Calculated properties

a photodiode's simulation (drift-diffusion, with HSE06's gap and carriers and r²SCAN+rVV10's spectrum) run on strontium lanthanum telluride SrLa2Te4 (I-42d) finished: bandwidth-efficiency product = 0.00 GHz, quantum efficiency at 850 nm = 0.00 %
a photodiode's simulation (drift-diffusion, with HSE06's gap and carriers and r²SCAN+rVV10's spectrum) run on 2H-WS2 finished: bandwidth-efficiency product = 0.00 GHz, quantum efficiency at 940 nm = 0.00 %
a photodiode's simulation (drift-diffusion, with HSE06's gap and AMSET on r²SCAN's bands) run on Ag2MoO4 (Fd-3m) finished: bandwidth-efficiency product = 0.00 GHz, quantum efficiency at 355 nm = 0.00 %
a photodiode's simulation (drift-diffusion, with HSE06's gap and AMSET on r²SCAN's bands) run on lead molybdenum oxide Pb3MoO6 (C2/c) finished: bandwidth-efficiency product = 0.00 GHz
a photodiode's simulation (drift-diffusion, with HSE06's gap and carriers and r²SCAN's spectrum) run on silver bismuth oxide AgBi3O6 (P2/m) finished: bandwidth-efficiency product = 0.00 GHz, quantum efficiency at 850 nm = 0.00 %
a photodiode's simulation (drift-diffusion, with HSE06's gap and carriers and r²SCAN+rVV10's spectrum) run on bismuthinite (Bi2S3) (Pnma) finished: bandwidth-efficiency product = 0.00 GHz, quantum efficiency at 850 nm = 0.00 %
a photodiode's simulation (drift-diffusion, with HSE06's gap and AMSET on r²SCAN's bands) run on thallium lanthanum sulfide TlLaS2 (R-3m) finished: bandwidth-efficiency product = 0.00 GHz, quantum efficiency at 530 nm = 0.00 %
a photodiode's simulation (drift-diffusion, with HSE06's gap and carriers and r²SCAN+rVV10's spectrum) run on barium lutetium silver selenide BaLuAgSe3 (Cmcm) finished: bandwidth-efficiency product = 0.00 GHz, quantum efficiency at 980 nm = 0.00 %
a photodiode's simulation (drift-diffusion, with HSE06's gap and carriers and r²SCAN+rVV10's spectrum) run on potassium hafnium sulfide K2Hf2S5 (C2/c) finished: bandwidth-efficiency product = 0.00 GHz, quantum efficiency at 850 nm = 0.00 %